First-principles data

Compound, Space group, Case, Functional, Remark, Result
alpha-quartz SiO2, P3_221, "F_O-Sn_Si complex, charge +1, atom: O with 1 Si at 1.63 Å and 1 Sn at 1.91 Å, 1.8 Å from the defect", HSE06 ΔSCF on r2SCAN geometries, such values missed their lab check, core-level O 1s binding-energy shift (relative to the perfect crystal) 0.60 eV
low-density non-crystalline InGaZnO4 (mass density 5.24 g/cm³), -, "O atom (neighbours Zn at 1.92 Å (which has 4 O), Zn at 2.00 Å (4 O), In at 2.21 Å (5 O), In at 2.23 Å (6 O)), defect-free, melt-quenched sample 5", HSE06 ΔSCF on r2SCAN geometries, not checked against measurements; a learned potential made the glass, core-level O 1s binding-energy shift (relative to its element's mean in the defect-free film) -0.43 eV
Al2O3 on GaN(0001), -, O atom (bonded to 4 Al at 1.86 to 2.07 Å; 2.8 Å from the defect's centre; 3.8 Å into the amorphous Al2O3 from the interface at the N face (000-1) of GaN) at interstitial H (charge -1; 5.0 Å into the amorphous Al2O3 from the interface at the N face (000-1) of GaN) in a stack, r2SCAN ΔSCF on HSE06 geometries, atoms' shifts narrowly missed their lab check; one small model of the interface; the glass has partly ordered, core-level O 1s binding-energy shift (relative to the same atom without the defect) -0.41 eV
"amorphous mixed oxide of indium, gallium and zinc in the atomic proportions 1:2:1", -, "O atom (neighbours Ga at 1.83 Å (which has 4 O), Ga at 1.89 Å (4 O), Zn at 1.92 Å (4 O); 2.41 Å from the defect) at an O vacancy (charge 0; the missing O was bonded to 3 Ga; nearest metals Ga at 1.5 Å, Ga at 1.7 Å, Ga at 2.6 Å, Ga at 3.4 Å and Zn at 3.4 Å)", LAK ΔSCF on r2SCAN geometries, not checked against measurements; a learned potential made the glass, core-level O 1s binding-energy shift (relative to its element's mean in the defect-free film) 0.40 eV
non-crystalline ZrO2 confined between the (001) faces of two TiN electrodes, -, O atom (bonded to 2 Zr at 1.94 to 2.02 Å with an angle of 110°; 3.8 Å into the amorphous ZrO2 from the electrode's outer plane) in a stack, PBEsol ΔSCF on r2SCAN geometries, "atoms' shifts narrowly missed their lab check; one small model of the interface; the stack has a lower, rebuilt form; the shift's zero is unsure by a few tenths of an eV", core-level O 1s binding-energy shift (relative to the mean line 3 to 5.5 Å from the metal in the amorphous ZrO2) -0.93 eV; initial-state part of the O 1s shift (relative to the mean line 3 to 5.5 Å from the metal in the amorphous ZrO2) -0.79 eV; final-state (screening) part of the O 1s shift (relative to the mean line 3 to 5.5 Å from the metal in the amorphous ZrO2) -0.14 eV
monoclinic-phase (001) HfO2 on top of a-SiO2, -, O atom (bonded to 2 Si at 1.62 to 1.64 Å with an angle of 135°; 5.5 Å from the defect's centre; 3.7 Å into the amorphous SiO2 from the interface) at an O vacancy (charge -1; spin moment 1 μB; 0.5 Å into the monoclinic HfO2 from the interface) in a stack, PBEsol ΔSCF on HSE06 geometries, atoms' shifts narrowly missed their lab check; one small model of the interface; the mean of any spin-split line; includes this model's interface dipole, core-level O 1s binding-energy shift (relative to the mean line inside the monoclinic HfO2 without the defect) 1.29 eV
"amorphous mixed oxide of indium, gallium and zinc in the atomic proportions 2:1:2", -, "O atom (neighbours Ga at 1.84 Å (which has 4 O), Ga at 1.90 Å (5 O), Zn at 1.96 Å (5 O)), defect-free, melt-quenched sample 3", HSE06 ΔSCF on r2SCAN geometries, not checked against measurements; a learned potential made the glass, core-level O 1s binding-energy shift (relative to its element's mean in the defect-free film) -0.17 eV
amorphous SiO2 on amorphous InGaZnO4 (model 2), -, O atom (bonded to 2 Si at 1.60 Å with an angle of 166°; 1.3 Å into the amorphous SiO2 from the interface) in a stack, HSE06 ΔSCF, atoms' shifts narrowly missed their lab check; one small model of the interface; includes this model's interface dipole, core-level O 1s binding-energy shift (relative to the mean line inside the amorphous InGaZnO4) 1.91 eV
a-HfO2/ML-MoS2, -, O atom (bonded to 4 Hf at 2.09 to 2.71 Å; 2.7 Å from the defect's centre; 3.4 Å into the amorphous HfO2 from the interface) at an O dangling bond (backed by one Hf) (charge -1; 2.0 Å into the amorphous HfO2 from the interface) in a stack, HSE06 ΔSCF on HSE06+D3(BJ) geometries, atoms' shifts narrowly missed their lab check; one small model of the interface, core-level O 1s binding-energy shift (relative to the mean line inside the amorphous HfO2 without the defect) -0.58 eV
"bare, unpassivated (-111) surface of the monoclinic polymorph of HfO2", -, "O atom (in HO2; bonded to H and O, and to Hf of the surface) of reacted H2O2 (split into HO2 (on Hf) and H (on O)), adsorbed at a surface density of 0.76 × 10¹⁴ per cm²", PBEsol ΔSCF on r2SCAN+rVV10 geometries, "not checked against measurements; other products may be lower; less sure, as electrons probably drifted into a level that the hole pulls down", core-level O 1s binding-energy shift (relative to O bonded to H and O in gaseous H2O2) -2.17 eV
C, Fd-3m, "N_C-O_C complex, charge +1, atom: O with 3 C at 1.51 to 1.52 Å, part of the defect", PBEsol ΔSCF on r2SCAN geometries, such values missed their lab check, core-level O 1s binding-energy shift (relative to interstitial O at charge 0) 3.08 eV
a-Al2O3 with OH coverage of 7.2 nm⁻², -, "O atom (bonded to C) of intact adsorbed CoCp(CO)2, adsorbed at a surface density of 0.90 × 10¹⁴ per cm²", r2SCAN ΔSCF on r2SCAN+rVV10 geometries, "not checked against measurements; one small patch, and a learned potential made the glass; the surface is metastable, as it has a lower form", core-level O 1s binding-energy shift (relative to O bonded to C in gaseous CoCp(CO)2) 0.09 eV; initial-state part of the O 1s shift (relative to O bonded to C in gaseous CoCp(CO)2) 0.78 eV; final-state (screening) part of the O 1s shift (relative to O bonded to C in gaseous CoCp(CO)2) -0.69 eV
amorphous In-Zn-O with In:Zn = 1:5, -, "O atom (of a hydroxyl; neighbours Zn at 2.01 Å (which has 4 O), Zn at 2.03 Å (4 O), Zn at 2.10 Å (4 O); H at 0.977 Å; 0.98 Å from the defect) at interstitial H (charge -1; as a hydroxyl; nearest metals In at 2.3 Å, Zn at 2.4 Å, Zn at 2.5 Å, Zn at 2.5 Å and Zn at 2.6 Å)", HSE06 ΔSCF on r2SCAN geometries, "a learned potential made the glass; metals trap two of the electrons, and in HSE06 such forms are almost never as stable as charge +1; without the cell's charged background, about 0.2 eV higher per unit of positive charge", core-level O 1s binding-energy shift (relative to its element's mean in the defect-free film) 1.49 eV
amorphous In-Ga-O with In:Ga = 3:1, -, "O atom (neighbours Ga at 1.83 Å (which has 4 O), In at 2.10 Å (5 O), In at 2.13 Å (5 O); 3.0 Å from the defect) at an O vacancy holding one H (charge +1; as H on metal; the missing O was bonded to 3 In and 1 Ga; nearest metals Ga at 1.7 Å, In at 2.2 Å, In at 2.5 Å, Ga at 3.3 Å and In at 3.4 Å)", LAK ΔSCF on r2SCAN geometries, "not checked against measurements; a learned potential made the glass; without the cell's charged background, about 0.2 eV higher per unit of positive charge", core-level O 1s binding-energy shift (relative to its element's mean in the defect-free film) 0.01 eV
m-HfO2(010) with TiN(001) top and bottom electrodes, -, O atom (bonded to 2 Hf at 1.97 to 2.10 Å and 1 Ti at 2.08 Å; 3.0 Å from the defect's centre; 2.0 Å into the monoclinic HfO2(010) from the electrode's outer plane) at interstitial F (2.0 Å into the monoclinic HfO2(010) from the electrode's outer plane) in a stack, PBEsol ΔSCF on r2SCAN geometries, "atoms' shifts narrowly missed their lab check; one small model of the interface; the stack has a lower, rebuilt form; includes a wider rearrangement of the stack; atoms move off their sites; the shift's zero is unsure by a few tenths of an eV", core-level O 1s binding-energy shift (relative to the mean line 3 to 5.5 Å from the metal in the monoclinic HfO2(010) without the defect) -0.51 eV; initial-state part of the O 1s shift (relative to the mean line 3 to 5.5 Å from the metal in the monoclinic HfO2(010) without the defect) -0.24 eV; final-state (screening) part of the O 1s shift (relative to the mean line 3 to 5.5 Å from the metal in the monoclinic HfO2(010) without the defect) -0.27 eV
HfZrO4 (hafnium zirconium oxide), Pc, "Mg_Hf-V_O complex, polar orthorhombic phase, Hf and Zr in alternate (001) planes, charge 0, on the O site with 2 Hf at 2.04 to 2.13 Å and 1 Zr at 2.17 Å, atom: O with 2 Zr at 2.09 to 2.22 Å, 1 Mg at 2.12 Å and 1 Hf at 2.15 Å, 2.1 Å from the defect", HSE06 ΔSCF on r2SCAN geometries, such values missed their lab check, core-level O 1s binding-energy shift (relative to the same site in the perfect crystal) -0.47 eV; core-level O 1s binding-energy shift (relative to the mean over O's sites in the perfect crystal) -0.23 eV
clean hexagonal La2O3(0001), -, surface O atom (bonded to 6 La; 2.1 Å below the surface's top heavy atom; one of 9 alike), r2SCAN ΔSCF on r2SCAN+rVV10 geometries, "its lab check passed, but had no case like this; the substrate's O line converged slowly; a little less sure, as it converged slowly", core-level O 1s binding-energy shift (relative to the substrate's own line) -0.25 eV; final-state (screening) part of the O 1s shift (relative to the substrate's own line) -0.17 eV
amorphous In-Ga-Zn oxide (In:Ga:Zn = 2:1:1), -, "O atom (of a hydroxyl; neighbours Zn at 1.99 Å (which has 4 O), In at 2.23 Å (6 O), In at 2.35 Å (7 O); H at 0.969 Å; 0.97 Å from the defect) at interstitial H (charge -1; as a hydroxyl; nearest metals Zn at 2.3 Å, In at 2.6 Å, In at 2.7 Å, In at 3.0 Å and In at 3.0 Å)", LAK ΔSCF on r2SCAN geometries, "a learned potential made the glass; it may ionize in a larger cell; metals trap two of the electrons, and in HSE06 such forms are almost never as stable as charge +1; without the cell's charged background, about 0.2 eV higher per unit of positive charge", core-level O 1s binding-energy shift (relative to its element's mean in the defect-free film) 1.88 eV
SiO2 on Si(001) (model 3), -, O atom (bonded to 2 Si at 1.62 to 1.64 Å with an angle of 131°; 3.9 Å from the defect's centre; 1.7 Å into the Si from the interface) at a regular Si-Si bond with added H (charge 0; spin moment 1 μB; 0.5 Å into the Si from the interface) in a stack, PBEsol ΔSCF on HSE06 geometries, "atoms' shifts narrowly missed their lab check; one small model of the interface; the mean of any spin-split line; the passivant doesn't stay bonded at the defect; the named bond stays whole, and another breaks; includes this model's interface dipole", core-level O 1s binding-energy shift (relative to the mean line inside the amorphous SiO2 without the defect) -1.54 eV
amorphous In-Zn oxide (In:Zn = 5:1), -, "O atom (neighbours In at 2.08 Å (which has 6 O), In at 2.22 Å (6 O), Zn at 2.25 Å (5 O), In at 2.27 Å (6 O)), defect-free, quenched sample 2", HSE06 ΔSCF on r2SCAN geometries, not checked against measurements; a learned potential made the glass, core-level O 1s binding-energy shift (relative to its element's mean in the defect-free film) -0.41 eV
clean C54-TiSi2(001), -, "O atom (bonded to Mo, and to Si and Ti of the surface) of intact adsorbed MoO2Cl2, adsorbed at a surface density of 0.64 × 10¹⁴ per cm²", PBEsol ΔSCF on r2SCAN+rVV10 geometries, "not checked against measurements; the thin slab distorts; the surface is metastable, as it has a lower form; partly dissociated, with a bond stretched by over 18%; at best metastable, as a reacted form is lower", "core-level O 1s binding-energy shift (relative to O bonded to Mo in gaseous MoO2Cl2, after adding the adsorbate-free surface's work function) -4.38 eV"
amorphous Ga-Zn-O with Ga:Zn = 2:1, -, "O atom (neighbours Ga at 1.85 Å (which has 4 O), Ga at 1.90 Å (3 O), Ga at 1.90 Å (4 O); 2.47 Å from the defect) at an O vacancy holding one H (charge +1; as H on metal; the missing O was bonded to 3 Ga; nearest metals Ga at 1.8 Å, Ga at 2.0 Å, Ga at 2.3 Å, Ga at 3.3 Å and Zn at 3.4 Å)", HSE06 ΔSCF on r2SCAN geometries, "not checked against measurements; a learned potential made the glass; without the cell's charged background, about 0.2 eV higher per unit of positive charge", core-level O 1s binding-energy shift (relative to its element's mean in the defect-free film) 1.22 eV
SiO2 on Si0.5Ge0.5(001) pseudomorphic to Si, -, O atom (bonded to 2 Si at 1.61 to 1.68 Å with an angle of 134°; 3.3 Å from the defect's centre; 0.8 Å into the amorphous SiO2 from the interface) at a Si dangling bond (backed by two Si and one Ge) (charge -1; 0.5 Å into the Si0.5Ge0.5 from the interface) in a stack, PBEsol ΔSCF on HSE06 geometries, atoms' shifts narrowly missed their lab check; one small model of the interface; the alloy is an ordered stand-in, core-level O 1s binding-energy shift (relative to the same atom without the defect) -0.45 eV; initial-state part of the O 1s shift (relative to the same atom without the defect) -0.46 eV; final-state (screening) part of the O 1s shift (relative to the same atom without the defect) 0.01 eV
"amorphous mixed oxide of indium, gallium and zinc in the atomic proportions 5:1:3", -, "O atom (neighbours Zn at 1.88 Å (which has 4 O), Ga at 1.90 Å (4 O), Zn at 1.96 Å (4 O), Zn at 2.04 Å (4 O)), defect-free, melt-quenched sample 2", r2SCAN ΔSCF, not checked against measurements; a learned potential made the glass, core-level O 1s binding-energy shift (relative to its element's mean in the defect-free film) 0.82 eV